First-principles data

## Ca2GeMg2Si (P4mm, #99)
DFT (r2SCAN) results
ε(0): 27.7

## AlBiS5Sr2 (Cmc2_1, #36), n-type carriers
HSE06+SOC results
thermopower at 600 K for a doping level of 1e+18 cm⁻³: -634 μV/K
thermopower at 600 K for a doping level of 1e+19 cm⁻³: -436 μV/K
thermopower at 600 K for a doping level of 1e+20 cm⁻³: -240 μV/K
thermopower at 600 K for a doping level of 1e+21 cm⁻³: -60 μV/K